compound & case & functional & shortest bond from adsorbate N to surface Al [Å] \\
\hline
NH$_{3}$ adsorbed on a bare NiAl(110) slab & non-dissociative adsorption, θ = 1.08 nm⁻² & RPBE & 2.14 \\